{"compound": "C16H12BF4FeNO2", "space_group": "P-1, triclinic", "method": "r2SCAN+rVV10", "electrons per atom (filled shells, F 2p)": 5.6, "band centre from the valence band top (filled shells, F 2p) [eV]": -3.88}
{"compound": "TaNi2Au", "space_group": "I-4m2, tetragonal", "method": "r2SCAN meta-GGA", "electrons per atom (filled shells, Ta 5d)": 4.1, "band centre from the Fermi level (filled shells, Ta 5d) [eV]": -3.53, "electrons per atom (filled shells, Ni 3d)": 8.9, "band centre from the Fermi level (filled shells, Ni 3d) [eV]": -2.33, "electrons per atom (filled shells, Au 5d)": 9.4, "band centre from the Fermi level (filled shells, Au 5d) [eV]": -6.40}
{"compound": "Tl4PaSe4", "space_group": "C2/m, monoclinic", "method": "r2SCAN+rVV10", "electrons per atom (filled shells, Tl 6s)": 1.8, "band centre from the valence band top (filled shells, Tl 6s) [eV]": -5.58, "electrons per atom (filled shells, Tl 6p)": 1.1, "electrons per atom (filled shells, Pa 6d)": 2.4, "electrons per atom (filled shells, Pa 5f)": 1.8, "band centre from the valence band top (filled shells, Pa 5f) [eV]": -0.98}
{"compound": "Ta6MoOs", "space_group": "I4/mmm, tetragonal", "method": "r2SCAN meta-GGA", "electrons per atom (filled shells, Ta 5d)": 4.0, "band centre from the Fermi level (filled shells, Ta 5d) [eV]": -2.10, "electrons per atom (filled shells, Mo 4d)": 5.4, "band centre from the Fermi level (filled shells, Mo 4d) [eV]": -2.10, "electrons per atom (filled shells, Os 5d)": 6.9, "band centre from the Fermi level (filled shells, Os 5d) [eV]": -3.12}
{"compound": "DyCoGe", "space_group": "Pnma, orthorhombic", "method": "r2SCAN meta-GGA", "electrons per atom (filled shells, Dy 5d)": 2.3, "band centre from the Fermi level (filled shells, Dy 5d) [eV]": -2.47, "electrons per atom (filled shells, Co 3d)": 7.8, "band centre from the Fermi level (filled shells, Co 3d) [eV]": -1.96, "electrons per atom (filled shells, Ge 4s)": 1.3, "band centre from the Fermi level (filled shells, Ge 4s) [eV]": -9.04}
{"compound": "KCl (potassium chloride)", "method": "r2SCAN+rVV10", "electrons per atom (filled shells, K 3p)": 6.0, "band centre from the valence band top (filled shells, K 3p) [eV]": -10.80, "electrons per atom (filled shells, Cl 3p)": 5.8, "band centre from the valence band top (filled shells, Cl 3p) [eV]": -0.44}
{"compound": "La2PdPtCu", "space_group": "P21/m, monoclinic", "method": "r2SCAN meta-GGA", "electrons per atom (filled shells, Pt 5d)": 9.0, "band centre from the Fermi level (filled shells, Pt 5d) [eV]": -3.40, "electrons per atom (filled shells, Cu 3d)": 9.7, "band centre from the Fermi level (filled shells, Cu 3d) [eV]": -2.62}
{"compound": "PtSO4 (platinum(II) sulfate)", "space_group": "Ibam, orthorhombic", "method": "r2SCAN+rVV10", "electrons per atom (filled shells, Pt 5d)": 8.4, "band centre from the valence band top (filled shells, Pt 5d) [eV]": -1.55, "electrons per atom (filled shells, S 3p)": 1.3, "band centre from the valence band top (filled shells, S 3p) [eV]": -8.20, "electrons per atom (filled shells, O 2p)": 4.8, "band centre from the valence band top (filled shells, O 2p) [eV]": -5.11}
{"compound": "Ba3CaPb2O6", "space_group": "P-3m1, trigonal", "method": "r2SCAN meta-GGA", "electrons per atom (filled shells, O 2p)": 5.2, "band centre from the valence band top (filled shells, O 2p) [eV]": -1.31}
{"compound": "KZrF5·H2O", "space_group": "P21/c, monoclinic", "method": "r2SCAN meta-GGA", "electrons per atom (filled shells, K 3p)": 6.0, "band centre from the valence band top (filled shells, K 3p) [eV]": -9.15, "electrons per atom (filled shells, Zr 4d)": 1.5, "band centre from the valence band top (filled shells, Zr 4d) [eV]": -2.84, "electrons per atom (filled shells, O 2p)": 5.0, "band centre from the valence band top (filled shells, O 2p) [eV]": -2.75}
{"compound": "Rb4TlLa3S8", "space_group": "R-3m", "method": "r2SCAN+rVV10", "electrons per atom (filled shells, La 4f)": 0.2, "band centre from the valence band top (filled shells, La 4f) [eV]": -0.52, "electrons per atom (filled shells, S 3p)": 4.9, "band centre from the valence band top (filled shells, S 3p) [eV]": -0.93}
{"compound": "La4Ge3", "space_group": "I-43d, cubic", "method": "r2SCAN meta-GGA", "electrons per atom (filled shells, Ge 4p)": 3.0, "band centre from the Fermi level (filled shells, Ge 4p) [eV]": -1.45}
{"compound": "Ho4FeGa12", "space_group": "Im-3m, cubic", "method": "r2SCAN meta-GGA", "electrons per atom (filled shells, Ho 5d)": 2.4, "band centre from the Fermi level (filled shells, Ho 5d) [eV]": -2.85, "electrons per atom (filled shells, Fe 3d)": 6.8, "band centre from the Fermi level (filled shells, Fe 3d) [eV]": -2.69, "electrons per atom (filled shells, Ga 4s)": 1.1, "band centre from the Fermi level (filled shells, Ga 4s) [eV]": -6.43}
{"compound": "CsCl-type rubidium iodide", "method": "r2SCAN+rVV10", "electrons per atom (filled shells, Rb 4p)": 6.0, "band centre from the valence band top (filled shells, Rb 4p) [eV]": -10.11, "electrons per atom (filled shells, I 5p)": 5.7, "band centre from the valence band top (filled shells, I 5p) [eV]": -0.95}
{"compound": "Hf2Pd2Ag2InAl", "space_group": "P-4m2, tetragonal", "method": "r2SCAN meta-GGA", "electrons per atom (filled shells, In 5s)": 1.1, "band centre from the Fermi level (filled shells, In 5s) [eV]": -6.57, "electrons per atom (filled shells, In 5p)": 2.6, "band centre from the Fermi level (filled shells, In 5p) [eV]": -3.12, "electrons per atom (filled shells, Al 3p)": 2.6, "band centre from the Fermi level (filled shells, Al 3p) [eV]": -3.14}
{"compound": "Cs3AcBi2Se6", "space_group": "C2/m, monoclinic", "method": "r2SCAN+rVV10", "electrons per atom (filled shells, Ac 5f)": 0.5, "band centre from the valence band top (filled shells, Ac 5f) [eV]": -2.62, "electrons per atom (filled shells, Se 4p)": 4.8, "band centre from the valence band top (filled shells, Se 4p) [eV]": -1.22}
{"compound": "skutterudite rhodium triphosphide", "method": "r2SCAN meta-GGA", "electrons per atom (filled shells, Rh 4d)": 8.1, "band centre from the Fermi level (filled shells, Rh 4d) [eV]": -4.44, "electrons per atom (filled shells, P 3p)": 3.4, "band centre from the Fermi level (filled shells, P 3p) [eV]": -5.17}
{"compound": "HfBi", "space_group": "Cmcm, orthorhombic", "method": "r2SCAN meta-GGA", "electrons per atom (filled shells, Hf 5d)": 3.1, "band centre from the Fermi level (filled shells, Hf 5d) [eV]": -1.86, "electrons per atom (filled shells, Bi 6s)": 1.6, "band centre from the Fermi level (filled shells, Bi 6s) [eV]": -11.29, "electrons per atom (filled shells, Bi 6p)": 3.5, "band centre from the Fermi level (filled shells, Bi 6p) [eV]": -3.07}
{"compound": "Ge14Si15P3", "space_group": "P1, triclinic", "method": "r2SCAN meta-GGA", "electrons per atom (filled shells, Ge 4s)": 1.3, "band centre from the Fermi level (filled shells, Ge 4s) [eV]": -10.08, "electrons per atom (filled shells, Ge 4p)": 2.7, "band centre from the Fermi level (filled shells, Ge 4p) [eV]": -4.66, "electrons per atom (filled shells, Si 3p)": 2.7, "band centre from the Fermi level (filled shells, Si 3p) [eV]": -4.97}
{"compound": "Mg2PtAu4", "space_group": "I4/mmm, tetragonal", "method": "r2SCAN meta-GGA", "electrons per atom (filled shells, Pt 5d)": 9.3, "band centre from the Fermi level (filled shells, Pt 5d) [eV]": -3.41, "electrons per atom (filled shells, Au 5d)": 9.8, "band centre from the Fermi level (filled shells, Au 5d) [eV]": -4.92}
{"compound": "Sr2Rh3CuGa4", "space_group": "P-4m2, tetragonal", "method": "r2SCAN meta-GGA", "electrons per atom (filled shells, Ga 4p)": 2.2, "band centre from the Fermi level (filled shells, Ga 4p) [eV]": -2.81}
{"compound": "KAsH2", "space_group": "Pmmn, orthorhombic", "method": "r2SCAN meta-GGA", "electrons per atom (filled shells, K 3p)": 6.0, "band centre from the valence band top (filled shells, K 3p) [eV]": -14.24, "electrons per atom (filled shells, As 4s)": 1.6, "band centre from the valence band top (filled shells, As 4s) [eV]": -10.20, "electrons per atom (filled shells, As 4p)": 4.0, "band centre from the valence band top (filled shells, As 4p) [eV]": -2.35}
{"compound": "Ag3InGa9", "space_group": "C2/m", "method": "r2SCAN meta-GGA", "electrons per atom (filled shells, Ag 4d)": 9.7, "band centre from the Fermi level (filled shells, Ag 4d) [eV]": -5.53, "electrons per atom (filled shells, In 5s)": 1.5, "band centre from the Fermi level (filled shells, In 5s) [eV]": -3.89, "electrons per atom (filled shells, In 5p)": 1.3, "band centre from the Fermi level (filled shells, In 5p) [eV]": -3.59}
{"compound": "Nb5Ru6Ge", "space_group": "Immm, orthorhombic", "method": "r2SCAN meta-GGA", "electrons per atom (filled shells, Ge 4p)": 2.8, "band centre from the Fermi level (filled shells, Ge 4p) [eV]": -4.50}
{"compound": "Pt2Sb", "space_group": "Aea2, orthorhombic", "method": "r2SCAN meta-GGA", "electrons per atom (filled shells, Pt 5d)": 9.0, "band centre from the Fermi level (filled shells, Pt 5d) [eV]": -3.40, "electrons per atom (filled shells, Sb 5s)": 1.7, "band centre from the Fermi level (filled shells, Sb 5s) [eV]": -9.89, "electrons per atom (filled shells, Sb 5p)": 3.1, "band centre from the Fermi level (filled shells, Sb 5p) [eV]": -4.45}
{"compound": "LaRh2AsP", "space_group": "P4/nmm", "method": "r2SCAN meta-GGA", "electrons per atom (filled shells, La 5d)": 2.2, "band centre from the Fermi level (filled shells, La 5d) [eV]": -2.96, "electrons per atom (filled shells, La 4f)": 0.2, "band centre from the Fermi level (filled shells, La 4f) [eV]": -2.10, "electrons per atom (filled shells, Rh 4d)": 8.3, "band centre from the Fermi level (filled shells, Rh 4d) [eV]": -3.08}
{"compound": "TiRh3Ge2", "space_group": "P63/mmc, hexagonal", "method": "r2SCAN meta-GGA", "electrons per atom (filled shells, Ti 3d)": 2.7, "band centre from the Fermi level (filled shells, Ti 3d) [eV]": -2.28, "electrons per atom (filled shells, Rh 4d)": 8.3, "band centre from the Fermi level (filled shells, Rh 4d) [eV]": -3.21, "electrons per atom (filled shells, Ge 4s)": 1.4, "band centre from the Fermi level (filled shells, Ge 4s) [eV]": -9.81}
{"compound": "beta-gallium oxyhydroxide", "method": "r2SCAN meta-GGA", "electrons per atom (filled shells, Ga 4s)": 0.5, "band centre from the valence band top (filled shells, Ga 4s) [eV]": -5.57, "electrons per atom (filled shells, Ga 4p)": 0.8, "band centre from the valence band top (filled shells, Ga 4p) [eV]": -3.43, "electrons per atom (filled shells, O 2p)": 4.9, "band centre from the valence band top (filled shells, O 2p) [eV]": -2.56}
{"compound": "MgRh3Si7", "space_group": "R-3c, rhombohedral", "method": "r2SCAN meta-GGA", "electrons per atom (filled shells, Rh 4d)": 8.4, "band centre from the Fermi level (filled shells, Rh 4d) [eV]": -3.67, "electrons per atom (filled shells, Si 3p)": 2.7, "band centre from the Fermi level (filled shells, Si 3p) [eV]": -4.50}
{"compound": "Pd9Ge2Bi", "space_group": "P4/mmm, tetragonal", "method": "r2SCAN meta-GGA", "electrons per atom (filled shells, Pd 4d)": 9.3, "band centre from the Fermi level (filled shells, Pd 4d) [eV]": -3.11, "electrons per atom (filled shells, Ge 4s)": 1.5, "band centre from the Fermi level (filled shells, Ge 4s) [eV]": -8.88, "electrons per atom (filled shells, Ge 4p)": 2.5, "band centre from the Fermi level (filled shells, Ge 4p) [eV]": -4.72}
{"compound": "KPbCrCl6", "space_group": "P312, trigonal", "method": "r2SCAN+U+rVV10", "electrons per atom (filled shells, K 3p)": 6.0, "band centre from the valence band top (filled shells, K 3p) [eV]": -11.84, "electrons per atom (filled shells, Pb 6s)": 2.0, "band centre from the valence band top (filled shells, Pb 6s) [eV]": -5.80, "electrons per atom (filled shells, Pb 6p)": 1.2, "electrons per atom (filled shells, Cr 3d)": 4.4}
{"compound": "TbCoGa5", "space_group": "P4/mmm, tetragonal", "method": "r2SCAN meta-GGA", "electrons per atom (filled shells, Tb 5d)": 2.6, "band centre from the Fermi level (filled shells, Tb 5d) [eV]": -3.01, "electrons per atom (filled shells, Co 3d)": 8.0, "band centre from the Fermi level (filled shells, Co 3d) [eV]": -1.82, "electrons per atom (filled shells, Ga 4s)": 1.1, "band centre from the Fermi level (filled shells, Ga 4s) [eV]": -6.59}